{"compound": "reaction IrCl3* + H* → IrCl2* + HCl* on Si-terminated IrSi(011) (axes b < a < c) precovered with 12.7 H per nm²", "system": "A = 1.57 nm²", "method": "rev-vdW-DF2", "remark": "the layer rearranges into a higher form than its reference, and a lower one may exist; a lower path may have been missed", "Ir-Cl bond length in the transition state (breaking bond) [Å]": 3.40, "chlorine-hydrogen distance in the activated complex (bond being formed) [Å]": 1.50, "ν‡ (magnitude of the imaginary frequency, fixed slab) [cm⁻¹]": 367, "net charge on the adsorbate at the saddle point (Bader partitioning) [e]": -1.24, "ΔE_ZPE‡ for the forward reaction [eV]": -0.12}